Computed values

Task: estimate the hybrid DFT (HSE06) result for an As dangling bond (backed by two Ga) with O in place of the As near the interface of Al2O3 on As-terminated GaAs(001) (interface 1 (Al2O3 on the upper As-terminated GaAs(001) face), 0.7 Å into the GaAs) (remark: one site in one model; one charge is only metastable; the defect moves or rebonds away from this site; the carrier is trapped on other atoms nearby; its depth differs with its charge; this method missed its lab check).
Answer: trap energy ET − EV for the +2/+1 transition, with respect to the GaAs valence band -0.99 eV